First-principles data

* La2PtO4 (I4/mmm): r²SCAN La 5d partial density of states at the Fermi level per eV per La atom 0.020, La 4f partial density of states at the Fermi level per eV per La atom 0.005, Pt 5d partial density of states at the Fermi level per eV per Pt atom 0.82, O 2p partial density of states at the Fermi level per eV per O atom 0.14